r2SCAN+U gives Sr2NiRhO6 (P21/c) an average volume per atom of 12.0 Å3/atom.
r2SCAN meta-GGA predicts that SrPdZn₁₁ (No. 12) has an average volume per atom of 16.0 Å3/atom.
r2SCAN meta-GGA gives Ca₄PdZn (No. 123) an average volume per atom of 29.2 Å3/atom.
r2SCAN meta-GGA predicts that Ba2Pd6InSb (R-3m) has an average volume per atom of 24.7 Å3/atom.